Relaxed structures from a DFT study of these cases:
- La on Si's site with added H near the interface of nitrided SiO2 on the polar faces of 4H-SiC
- La on Si's site near the interface of nitrided SiO2 on the polar faces of 4H-SiC

They can include metastable forms and reference structures, such as a clean host or a free molecule. Learned potentials proposed many of the starting structures, and made any amorphous part.

A periodic cell (C83H4LaN13O62Si121, charge +1, net moment 1 μB), relaxed in r2SCAN:
284
Lattice="11.0972 0 0 -0.4268 11.089 0 -0.4669 -0.38 26.8402" pbc="T T T"
C 7.979 0.711 0.534
C 2.013 2.066 0.716
C 6.332 6.528 0.748
C 3.276 7.296 0.685
C 0.2 7.96 0.677
C 10.12 2.949 0.79
N 4.995 1.387 0.912
C 1.206 5.066 0.856
N 8.365 8.797 0.877
N 5.396 9.577 0.857
N 2.44 10.26 0.936
N 10.534 10.981 0.891
N 7.083 3.619 0.958
N 4.182 4.293 0.965
N 9.24 5.836 0.996
Si 7.094 10.018 1.239
Si 9.72 1.146 1.298
Si 6.671 1.913 1.332
Si 5.018 7.864 1.267
Si 1.984 8.561 1.32
Si 10.036 9.299 1.282
Si 4.129 10.768 1.348
Si 1.566 0.333 1.353
Si 3.747 2.597 1.351
Si 0.753 3.341 1.418
Si 8.765 4.147 1.415
Si 5.831 4.788 1.421
Si 2.935 5.524 1.415
Si 8.039 7.088 1.392
Si -0.168 6.26 1.451
C 1.567 0.387 3.243
C 9.674 1.145 3.206
C 6.7 1.868 3.226
C 4.984 7.784 3.188
C 1.982 8.507 3.22
C 10.115 9.25 3.2
C 7.119 10.039 3.173
C 4.133 10.744 3.24
C 3.704 2.601 3.25
C 0.734 3.344 3.286
C 8.818 4.1 3.284
C 5.845 4.84 3.29
C 2.873 5.573 3.284
C -0.131 6.298 3.303
C 7.968 7.069 3.268
Si 6.689 8.31 3.845
Si 3.701 9.016 3.847
Si 8.826 10.498 3.83
Si 6.27 0.152 3.859
Si 3.276 0.879 3.877
Si 0.291 1.613 3.874
Si 8.394 2.366 3.871
Si 5.419 3.101 3.879
Si 2.444 3.839 3.897
Si 10.533 4.573 3.903
Si 7.545 5.341 3.906
Si 4.574 6.074 3.89
Si 1.58 6.794 3.887
Si 9.678 7.548 3.886
Si 0.711 9.749 3.86
C 8.825 10.492 5.741
C 6.273 0.152 5.765
C 3.28 0.882 5.777
C 0.291 1.617 5.774
C 8.397 2.367 5.767
C 5.428 3.107 5.77
C 2.437 3.844 5.784
C 10.53 4.583 5.783
C 7.544 5.338 5.793
C 4.571 6.076 5.784
C 1.574 6.794 5.779
C 9.672 7.546 5.772
C 6.684 8.297 5.763
C 3.702 9.014 5.76
C 0.716 9.746 5.764
Si 1.573 0.379 6.394
Si 9.672 1.127 6.369
Si 6.696 1.873 6.399
Si 3.727 2.612 6.381
Si 0.718 3.354 6.38
Si 8.818 4.098 6.389
Si 5.841 4.836 6.405
Si 2.867 5.571 6.394
Si -0.146 6.317 6.384
Si 7.966 7.062 6.401
Si 4.984 7.797 6.403
Si 1.995 8.513 6.386
Si 10.102 9.263 6.383
Si 7.121 10.012 6.392
Si 4.142 10.742 6.38
C 9.664 1.129 8.245
C 1.575 0.377 8.308
C 6.691 1.876 8.304
C 3.74 2.618 8.253
C 0.71 3.368 8.258
C 8.81 4.104 8.273
C 5.835 4.836 8.305
C 2.871 5.571 8.283
C -0.154 6.33 8.269
C 7.964 7.058 8.304
C 4.982 7.793 8.311
C 1.992 8.501 8.283
C 10.099 9.261 8.272
C 7.121 10.009 8.303
C 4.152 10.741 8.278
Si 2.033 2.138 8.844
Si 10.078 2.852 8.841
Si 10.924 -0.104 8.9
Si 7.972 0.648 8.927
Si 4.979 1.379 8.92
Si 7.114 3.606 8.925
Si 4.135 4.333 8.934
Si 1.149 5.13 8.854
Si 9.249 5.821 8.915
Si 6.26 6.558 8.937
Si 3.278 7.286 8.937
Si 0.275 8.043 8.919
Si 8.4 8.781 8.931
Si 5.417 9.51 8.938
Si 2.455 10.214 8.873
C 2.086 2.34 10.63
C 10.729 -0.152 10.72
C 10.082 2.859 10.711
C 1.142 5.211 10.723
C 2.657 10.002 10.722
C 4.954 1.381 10.848
C 7.118 3.611 10.832
C 9.25 5.817 10.831
C 6.259 6.556 10.844
C 8.373 8.757 10.845
C 7.931 0.664 10.851
C 4.16 4.362 10.867
C 3.284 7.26 10.866
C 0.257 8.059 10.851
C 5.431 9.489 10.866
Si 0.734 3.454 11.053
Si 9.659 1.156 11.406
Si 8.845 4.079 11.424
Si 7.96 7.046 11.447
Si 6.664 1.898 11.457
Si 3.696 2.657 11.458
Si 5.858 4.845 11.481
Si 2.834 5.547 11.483
Si -0.154 6.324 11.475
Si 4.98 7.758 11.505
Si 1.97 8.433 11.504
Si 10.055 9.278 11.462
Si 7.122 10.012 11.473
Si 4.196 10.737 11.504
La 1.605 0.387 11.845
C 0.739 3.458 12.814
H 0.291 2.445 12.857
C 6.666 1.893 13.337
C 7.975 7.061 13.321
C 9.746 1.164 13.383
C 3.632 2.579 13.445
C 8.874 4.055 13.353
C 5.874 4.835 13.397
C 2.795 5.509 13.432
C -0.155 6.277 13.442
C 4.943 7.73 13.432
C 1.934 8.518 13.413
C 10.117 9.327 13.427
C 7.09 10.018 13.372
C 4.071 10.735 13.44
Si 8.398 2.365 13.944
Si 2.196 3.747 13.907
Si 10.664 4.437 13.886
Si 7.627 5.332 13.938
Si 6.246 0.178 14.001
Si 5.413 3.137 14.028
Si 9.65 7.586 13.992
Si 6.675 8.264 13.997
Si 3.657 8.974 13.986
Si 8.792 10.537 13.977
Si 4.53 5.967 14.068
Si 1.532 6.72 14.117
C 1.528 0.429 14.319
Si 3.324 0.906 14.317
Si 0.679 9.697 14.312
Si 0.258 1.666 14.445
C 0.661 3.398 15.186
H 6.687 8.26 15.478
O 8.463 2.191 15.586
O 7.908 5.419 15.554
O 3.45 8.874 15.607
O 8.619 10.732 15.62
N 6.384 0.432 15.74
O 4.525 5.682 15.706
N 9.482 7.726 15.71
N 5.461 3.149 15.784
O 3.79 1.021 15.869
N 1.608 6.684 15.9
N 0.725 9.256 15.988
Si 8.003 0.754 16.24
H 0.651 3.445 16.275
Si 5.231 1.536 16.417
Si 2.144 8.295 16.389
Si 8.955 6.263 16.457
O 10.317 5.366 16.709
Si 5.008 4.521 16.762
Si 10.437 8.659 16.82
Si 0.578 6.147 17.228
O 7.991 0.885 17.812
O 3.896 3.914 17.819
O 6.091 5.2 17.757
O 8.224 6.728 17.785
O -0.021 7.549 17.818
O 2.647 8.208 17.893
O 9.713 9.598 17.913
O 5.128 1.63 18.029
O 1.14 5.545 18.645
Si 6.868 6.358 18.571
O 5.978 7.703 18.699
O 0.321 0.579 18.79
Si 4.043 2.605 18.79
O 2.611 1.868 18.899
Si 7.646 0.407 19.319
O 2.074 10.309 19.299
O 6.059 10.353 19.339
Si 10.019 10.443 19.258
Si 2.5 8.755 19.4
Si 1.775 0.652 19.519
O 9.038 -0.193 19.84
Si 5.566 8.85 19.77
O 7.419 5.815 19.977
O 3.978 8.766 20.042
O 10.137 6.191 20.145
Si 0.679 6.304 20.06
O 1.454 7.754 20.137
O 7.399 1.753 20.165
O 4.572 2.897 20.272
O -0.363 9.778 20.584
Si 8.794 5.523 20.79
O 8.913 3.898 20.9
O 1.487 0.806 21.119
O 6.283 8.451 21.151
Si 7.903 2.72 21.38
O 1.183 5.574 21.419
Si 5.104 2.648 21.778
Si 0.237 10.668 21.83
O 6.533 3.397 21.94
O 5.402 1.092 22.145
O 8.567 6.164 22.243
O 7.623 10.427 22.181
O 8.639 1.844 22.526
Si 6.623 9.215 22.52
O 10.555 0.098 22.748
O 3.966 3.139 22.794
O 1.269 9.9 22.81
Si 8.996 0.34 23.013
Si 1.28 5.767 23.019
O 5.301 9.82 23.216
O 2.335 6.92 23.435
Si 5.272 0.244 23.521
Si 7.715 6.622 23.516
O 7.324 8.176 23.494
O 1.81 4.377 23.623
O 6.383 5.713 23.663
O -0.118 6.141 23.727
O 3.718 0.225 23.887
Si 3.175 3.671 24.085
Si 2.035 10.357 24.172
O 8.657 0.021 24.582
O 4.577 7.325 24.689
O 6.155 0.863 24.752
O 4.196 4.688 24.817
Si 5.288 5.873 24.831
O 8.619 6.533 24.832
Si 2.978 7.522 24.783
O 2.562 9.055 24.943
O 1.495 0.131 25.129
O 2.654 2.525 25.099
Si 10.116 6.058 25.093
O -0.059 2.162 25.201
O 8.262 2.378 25.341
Si 7.608 0.87 25.5
O 9.982 4.474 25.455
Si 1.412 1.652 25.683
Si 9.729 2.918 25.81
O 2.514 6.697 26.112
O -0.291 7.155 26.11
O 6.137 5.888 26.201
H 0.786 4.688 26.606

A periodic cell (C83H4LaN13O62Si121), relaxed in r2SCAN:
284
Lattice="11.0972 0 0 -0.4268 11.089 0 -0.4669 -0.38 26.8402" pbc="T T T"
C 7.978 0.712 0.535
C 2.013 2.067 0.715
C 3.275 7.298 0.689
C 0.199 7.961 0.68
C 10.119 2.95 0.79
C 6.33 6.53 0.75
N 4.993 1.388 0.912
C 1.205 5.068 0.856
N 8.364 8.798 0.878
N 5.394 9.577 0.857
N 2.439 10.261 0.935
N 10.533 10.982 0.89
N 7.082 3.62 0.956
N 4.181 4.294 0.965
N 9.239 5.837 0.994
Si 7.093 10.018 1.246
Si 9.719 1.146 1.303
Si 6.669 1.914 1.337
Si 5.016 7.865 1.276
Si 1.984 8.562 1.326
Si 10.036 9.301 1.288
Si 1.565 0.333 1.359
Si 3.746 2.598 1.356
Si 0.752 3.343 1.421
Si 8.764 4.149 1.418
Si 5.83 4.789 1.425
Si 2.934 5.525 1.42
Si 8.038 7.089 1.397
Si 4.128 10.769 1.355
Si -0.169 6.262 1.456
C 1.566 0.389 3.243
C 9.672 1.146 3.205
C 6.699 1.868 3.226
C 4.982 7.785 3.191
C 1.982 8.508 3.222
C 10.114 9.251 3.2
C 7.117 10.04 3.174
C 4.132 10.745 3.241
C 3.702 2.602 3.25
C 0.733 3.346 3.285
C 8.817 4.102 3.283
C 5.844 4.842 3.289
C 2.872 5.575 3.284
C -0.131 6.3 3.303
C 7.967 7.07 3.269
Si 8.825 10.499 3.836
Si 6.267 0.153 3.867
Si 3.275 0.879 3.885
Si 0.29 1.615 3.879
Si 8.393 2.368 3.875
Si 5.418 3.102 3.884
Si 2.442 3.841 3.902
Si 10.532 4.575 3.907
Si 7.544 5.342 3.911
Si 4.572 6.076 3.897
Si 1.579 6.796 3.896
Si 9.677 7.55 3.891
Si 6.687 8.311 3.853
Si 3.7 9.018 3.857
Si 0.711 9.751 3.868
C 8.823 10.494 5.741
C 6.269 0.152 5.768
C 3.279 0.882 5.778
C 0.289 1.619 5.77
C 8.395 2.369 5.765
C 5.427 3.108 5.768
C 2.436 3.846 5.782
C 10.528 4.586 5.781
C 7.543 5.34 5.792
C 4.57 6.077 5.786
C 1.574 6.797 5.782
C 9.671 7.547 5.771
C 6.682 8.298 5.765
C 3.7 9.015 5.764
C 0.715 9.748 5.765
Si 1.571 0.381 6.408
Si 9.671 1.129 6.372
Si 6.694 1.874 6.405
Si 3.726 2.612 6.385
Si 0.715 3.355 6.382
Si 8.817 4.099 6.393
Si 5.84 4.837 6.411
Si 2.866 5.573 6.402
Si -0.146 6.319 6.39
Si 7.965 7.064 6.407
Si 4.982 7.799 6.414
Si 1.994 8.518 6.405
Si 10.102 9.264 6.389
Si 7.119 10.014 6.401
Si 4.136 10.743 6.399
C 9.66 1.132 8.241
C 3.741 2.618 8.248
C 1.573 0.379 8.305
C 6.689 1.876 8.303
C 0.707 3.372 8.252
C 8.809 4.105 8.272
C 5.835 4.836 8.305
C 2.872 5.572 8.284
C -0.155 6.332 8.268
C 7.964 7.059 8.304
C 4.981 7.794 8.315
C 1.992 8.508 8.292
C 10.099 9.26 8.269
C 7.119 10.009 8.306
C 4.144 10.74 8.288
Si 2.031 2.139 8.841
Si 10.079 2.852 8.842
Si 10.924 -0.102 8.901
Si 7.97 0.647 8.932
Si 4.976 1.375 8.927
Si 7.113 3.605 8.928
Si 4.133 4.33 8.94
Si 1.149 5.133 8.857
Si 9.251 5.822 8.918
Si 6.259 6.559 8.941
Si 0.279 8.047 8.928
Si 8.403 8.782 8.938
Si 2.45 10.217 8.943
Si 3.275 7.29 8.954
Si 5.412 9.512 8.954
C 2.095 2.387 10.61
C 10.084 2.858 10.709
C 1.143 5.221 10.721
C 10.26 10.928 10.704
C 4.952 1.371 10.847
C 7.12 3.606 10.832
C 9.254 5.815 10.831
C 6.264 6.551 10.844
C 8.38 8.747 10.846
C 2.611 10.044 10.76
C 7.921 0.665 10.851
C 4.171 4.355 10.867
C 3.287 7.24 10.874
C 0.268 8.06 10.852
C 5.45 9.487 10.873
Si 0.738 3.468 11.048
Si 9.647 1.151 11.399
Si 3.7 2.652 11.447
Si 8.848 4.076 11.42
Si 7.962 7.042 11.444
Si 6.652 1.89 11.453
Si 5.862 4.843 11.477
Si 2.843 5.543 11.477
Si -0.146 6.335 11.47
Si 4.98 7.758 11.498
Si 2.004 8.472 11.476
Si 10.062 9.275 11.453
Si 7.126 10.003 11.469
Si 4.156 10.7 11.474
La 1.553 0.445 11.819
C 0.74 3.463 12.807
H 0.288 2.455 12.866
C 6.666 1.888 13.335
C 7.979 7.056 13.321
C 9.748 1.159 13.382
C 3.633 2.574 13.441
C 8.877 4.051 13.351
C 5.878 4.831 13.396
C 2.8 5.502 13.431
C -0.153 6.276 13.441
C 4.948 7.726 13.431
C 1.941 8.51 13.411
C 10.121 9.324 13.425
C 7.096 10.014 13.372
C 4.075 10.727 13.438
Si 8.4 2.36 13.937
Si 2.199 3.741 13.899
Si 10.67 4.434 13.879
Si 7.63 5.327 13.933
Si 6.242 0.168 13.989
Si 5.41 3.131 14.018
Si 9.656 7.585 13.984
Si 6.678 8.261 13.991
Si 3.659 8.972 13.981
Si 8.797 10.532 13.972
Si 4.532 5.965 14.061
Si 1.54 6.721 14.102
C 1.533 0.42 14.33
Si 3.323 0.892 14.306
Si 0.691 9.695 14.297
Si 0.265 1.648 14.456
C 0.663 3.39 15.18
H 6.694 8.255 15.473
O 8.461 2.189 15.584
O 7.91 5.413 15.554
O 3.462 8.861 15.609
O 8.623 10.727 15.621
N 6.387 0.425 15.736
O 4.532 5.681 15.705
N 9.486 7.718 15.708
N 5.464 3.145 15.78
O 3.793 1.019 15.863
N 1.612 6.675 15.898
N 0.73 9.246 15.982
Si 8.004 0.75 16.228
H 0.655 3.442 16.269
Si 5.233 1.529 16.404
Si 8.96 6.256 16.449
Si 2.148 8.288 16.375
O 10.318 5.359 16.716
Si 5.01 4.515 16.751
Si 10.446 8.651 16.81
Si 0.583 6.143 17.218
O 7.996 0.88 17.805
O 3.898 3.912 17.817
O 6.089 5.19 17.76
O 8.229 6.716 17.784
O -0.019 7.541 17.819
O 2.643 8.209 17.888
O 9.719 9.586 17.912
O 5.13 1.623 18.022
O 1.141 5.542 18.644
Si 6.871 6.349 18.562
O 5.984 7.698 18.696
O 0.323 0.573 18.789
Si 4.047 2.6 18.778
O 2.613 1.867 18.902
Si 7.65 0.402 19.306
O 2.08 10.309 19.312
O 6.062 10.349 19.338
Si 10.021 10.435 19.25
Si 2.501 8.752 19.391
Si 1.777 0.651 19.517
O 9.04 -0.199 19.836
Si 5.568 8.845 19.762
O 7.417 5.813 19.976
Si 0.678 6.306 20.05
O 3.98 8.758 20.036
O 10.135 6.192 20.145
O 1.456 7.754 20.137
O 7.402 1.746 20.161
O 4.575 2.889 20.265
O -0.364 9.775 20.584
Si 8.792 5.521 20.784
O 8.914 3.895 20.896
O 1.481 0.809 21.118
O 6.28 8.448 21.148
Si 7.904 2.714 21.372
O 1.177 5.578 21.415
Si 5.105 2.644 21.77
Si 0.235 10.668 21.825
O 6.535 3.392 21.934
O 5.405 1.088 22.142
O 8.566 6.156 22.241
O 7.623 10.424 22.18
O 8.641 1.841 22.521
Si 6.622 9.212 22.516
O 10.553 0.092 22.748
O 3.969 3.135 22.79
O 1.269 9.902 22.807
Si 8.995 0.338 23.012
Si 1.276 5.768 23.014
O 5.303 9.818 23.216
O 2.328 6.921 23.434
Si 5.275 0.243 23.52
Si 7.716 6.617 23.514
O 7.324 8.172 23.488
O 1.812 4.377 23.612
O 6.383 5.71 23.664
O -0.12 6.136 23.728
O 3.72 0.225 23.884
Si 3.174 3.67 24.079
Si 2.035 10.36 24.169
O 8.654 0.018 24.58
O 6.156 0.863 24.75
O 4.574 7.324 24.672
O 4.195 4.688 24.81
Si 5.286 5.874 24.83
O 8.62 6.533 24.829
Si 2.976 7.522 24.781
O 2.563 9.057 24.937
O 1.495 0.133 25.124
O 2.652 2.525 25.092
Si 10.115 6.057 25.097
O -0.059 2.163 25.201
O 8.264 2.375 25.338
Si 7.608 0.868 25.505
O 9.979 4.472 25.452
Si 1.412 1.653 25.686
Si 9.729 2.916 25.814
O 2.519 6.699 26.111
O -0.292 7.156 26.109
O 6.129 5.896 26.199
H 0.787 4.695 26.606

A periodic cell (C83H4LaN13O62Si121, charge -1, net moment 1 μB), relaxed in r2SCAN:
284
Lattice="11.0972 0 0 -0.4268 11.089 0 -0.4669 -0.38 26.8402" pbc="T T T"
C 7.976 0.708 0.529
C 2.011 2.064 0.711
C 6.327 6.526 0.748
C 3.273 7.293 0.687
C 0.197 7.955 0.678
C 10.117 2.946 0.787
N 4.989 1.383 0.906
C 1.203 5.064 0.853
N 8.362 8.792 0.873
N 5.391 9.571 0.853
N 2.435 10.255 0.93
N 10.53 10.976 0.885
N 7.079 3.617 0.952
N 4.178 4.291 0.96
N 9.237 5.833 0.989
Si 7.09 10.012 1.245
Si 9.717 1.141 1.302
Si 6.666 1.91 1.335
Si 5.013 7.86 1.278
Si 1.981 8.557 1.328
Si 10.033 9.295 1.289
Si 1.562 0.328 1.357
Si 3.743 2.595 1.357
Si 0.75 3.339 1.422
Si 8.761 4.145 1.419
Si 5.827 4.785 1.425
Si 2.93 5.521 1.421
Si 8.036 7.083 1.397
Si 4.124 10.764 1.354
Si -0.171 6.257 1.456
C 1.563 0.384 3.238
C 9.668 1.141 3.199
C 6.694 1.864 3.22
C 3.697 2.598 3.246
C 4.977 7.779 3.19
C 1.978 8.502 3.22
C 10.111 9.244 3.198
C 7.113 10.034 3.169
C 4.127 10.74 3.236
C 0.729 3.341 3.282
C 8.814 4.097 3.28
C 5.84 4.839 3.287
C 2.867 5.57 3.284
C -0.133 6.294 3.301
C 7.965 7.063 3.265
Si 8.821 10.493 3.835
Si 6.262 0.148 3.865
Si 3.271 0.875 3.885
Si 0.286 1.61 3.879
Si 8.389 2.363 3.873
Si 5.411 3.099 3.883
Si 2.438 3.837 3.906
Si 10.529 4.57 3.911
Si 7.54 5.336 3.913
Si 4.566 6.069 3.903
Si 1.575 6.791 3.903
Si 9.675 7.541 3.895
Si 6.684 8.303 3.852
Si 3.696 9.013 3.86
Si 0.708 9.746 3.869
C 8.819 10.486 5.734
C 6.263 0.146 5.76
C 3.274 0.879 5.772
C 0.283 1.614 5.763
C 8.389 2.364 5.757
C 5.416 3.106 5.761
C 2.43 3.841 5.782
C 10.526 4.58 5.781
C 7.538 5.332 5.79
C 4.559 6.069 5.79
C 1.57 6.793 5.788
C 9.671 7.534 5.773
C 6.677 8.285 5.756
C 3.695 9.01 5.762
C 0.712 9.744 5.76
Si 1.567 0.38 6.41
Si 9.666 1.125 6.371
Si 6.684 1.873 6.396
Si 3.717 2.608 6.393
Si 0.712 3.347 6.39
Si 8.814 4.092 6.397
Si 5.834 4.83 6.417
Si 2.853 5.565 6.423
Si -0.144 6.307 6.41
Si 7.962 7.054 6.411
Si 4.976 7.791 6.417
Si 1.989 8.517 6.414
Si 10.1 9.254 6.388
Si 7.112 10.001 6.391
Si 4.129 10.739 6.402
C 9.65 1.128 8.233
C 0.704 3.359 8.249
C 1.567 0.382 8.294
C 6.674 1.881 8.278
C 3.73 2.615 8.251
C 8.809 4.099 8.27
C 5.832 4.831 8.304
C 2.854 5.562 8.308
C -0.148 6.312 8.291
C 7.963 7.049 8.302
C 4.973 7.785 8.309
C 1.987 8.512 8.295
C 10.098 9.245 8.257
C 7.108 9.99 8.279
C 4.133 10.738 8.285
Si 10.088 2.852 8.849
Si 10.923 -0.114 8.885
Si 7.938 0.634 8.887
Si 4.967 1.375 8.926
Si 2.019 2.14 8.868
Si 7.116 3.6 8.929
Si 1.137 5.087 8.917
Si 9.251 5.813 8.931
Si 6.256 6.555 8.944
Si 0.279 8.036 8.937
Si 8.401 8.776 8.932
Si 5.399 9.506 8.949
Si 4.13 4.325 8.952
Si 3.264 7.29 8.96
Si 2.434 10.228 8.961
C 2.097 2.392 10.63
C 10.087 2.847 10.711
C 10.25 10.905 10.669
C 7.867 0.642 10.758
C 4.947 1.379 10.836
C 7.134 3.607 10.833
C 1.126 5.14 10.805
C 9.259 5.806 10.839
C 6.266 6.554 10.842
C 8.38 8.737 10.838
C 2.574 10.087 10.777
C 4.18 4.361 10.867
C 3.271 7.251 10.867
C 0.27 8.045 10.854
C 5.426 9.481 10.86
Si 0.719 3.377 11.248
Si 9.599 1.125 11.277
Si 6.642 1.89 11.434
Si 8.869 4.068 11.446
Si 7.969 7.036 11.448
Si 10.068 9.271 11.447
Si 7.107 9.981 11.445
Si 3.703 2.656 11.457
Si 5.872 4.844 11.479
Si 2.849 5.55 11.481
Si -0.138 6.319 11.493
Si 4.97 7.757 11.494
Si 1.997 8.503 11.487
Si 4.137 10.714 11.473
La 1.472 0.506 11.898
H 8.409 0.727 12.771
C 0.743 3.198 13.023
C 9.397 1.036 13.132
C 6.664 1.907 13.329
C 8.006 7.059 13.322
C 3.677 2.61 13.437
C 8.937 4.066 13.388
C 5.911 4.844 13.392
C 2.846 5.551 13.395
C -0.118 6.267 13.443
C 4.956 7.731 13.425
C 1.95 8.546 13.424
C 10.161 9.328 13.427
C 7.09 9.971 13.367
C 4.106 10.738 13.43
Si 8.417 2.386 13.933
Si 2.276 3.819 13.905
Si -0.314 4.408 13.943
Si 7.665 5.331 13.937
Si 6.259 0.167 13.984
Si 5.426 3.142 14.003
Si 4.559 5.981 14.042
Si 9.695 7.584 13.982
Si 6.679 8.246 13.982
Si 3.674 8.991 13.978
Si 8.808 10.483 13.961
Si 1.569 6.747 14.092
C 1.596 0.476 14.348
Si 3.356 0.913 14.291
Si 0.725 9.779 14.343
Si 0.56 1.989 14.576
C 1.02 3.685 15.34
H 6.697 8.233 15.466
O 8.483 2.193 15.569
O 7.904 5.437 15.566
O 3.482 8.881 15.611
O 8.657 10.721 15.598
N 6.427 0.426 15.732
O 4.548 5.689 15.691
N 9.509 7.73 15.708
O 3.847 1.034 15.85
N 5.504 3.159 15.772
N 1.627 6.707 15.892
N 0.746 9.276 16.017
Si 8.05 0.751 16.203
Si 5.28 1.542 16.389
H 1.135 3.831 16.413
Si 8.964 6.277 16.449
Si 2.165 8.31 16.373
Si 5.027 4.521 16.731
O 10.309 5.373 16.734
Si -0.631 8.657 16.816
Si 0.596 6.144 17.195
O 8.042 0.874 17.788
O 3.917 3.916 17.804
O 6.093 5.201 17.757
O 8.228 6.751 17.781
O 0.001 7.542 17.823
O 2.674 8.211 17.887
O 9.724 9.58 17.925
O 5.168 1.635 18.014
Si 6.872 6.364 18.549
O 1.153 5.545 18.633
O 5.974 7.704 18.694
O 0.325 0.585 18.797
Si 4.068 2.6 18.754
O 2.635 1.862 18.885
Si 10.027 10.442 19.249
Si 7.669 0.41 19.282
O 2.078 10.309 19.299
O 6.078 10.358 19.325
Si 2.514 8.757 19.381
Si 1.788 0.656 19.502
O 9.049 -0.189 19.845
Si 5.573 8.86 19.752
O 7.421 5.825 19.966
Si 0.685 6.316 20.026
O 3.987 8.786 20.044
O 7.41 1.753 20.141
O 10.141 6.202 20.139
O 1.471 7.76 20.134
O 4.576 2.889 20.255
O -0.358 9.783 20.587
Si 8.797 5.529 20.768
O 8.917 3.902 20.884
O 1.504 0.814 21.109
O 6.292 8.46 21.137
Si 7.909 2.718 21.353
O 1.177 5.587 21.401
Si 5.109 2.642 21.754
Si 0.248 10.681 21.817
O 6.538 3.39 21.922
O 5.41 1.087 22.131
O 8.567 6.155 22.232
O 7.642 10.421 22.186
O 8.642 1.846 22.508
Si 6.632 9.214 22.508
O 10.569 0.116 22.743
O 3.978 3.13 22.784
O 1.275 9.909 22.804
Si 9.008 0.348 23.006
Si 1.277 5.77 22.998
O 5.312 9.82 23.207
O 2.325 6.923 23.43
Si 5.282 0.244 23.51
Si 7.718 6.613 23.504
O 7.321 8.167 23.482
O 1.818 4.377 23.59
O 6.385 5.705 23.66
O -0.117 6.131 23.722
O 3.729 0.226 23.881
Si 3.176 3.668 24.066
Si 2.042 10.363 24.165
O 8.669 0.03 24.576
O 6.165 0.863 24.739
O 4.573 7.322 24.661
O 4.194 4.687 24.801
Si 5.286 5.873 24.824
O 8.622 6.529 24.82
Si 2.976 7.521 24.777
O 2.567 9.057 24.931
O 1.502 0.135 25.12
O 2.647 2.528 25.082
Si 10.118 6.054 25.092
O -0.06 2.161 25.197
O 8.263 2.379 25.334
O 9.981 4.47 25.447
Si 7.613 0.869 25.501
Si 1.412 1.654 25.684
Si 9.729 2.915 25.814
O 2.521 6.699 26.106
O -0.292 7.154 26.105
O 6.125 5.896 26.195
H 0.785 4.688 26.603
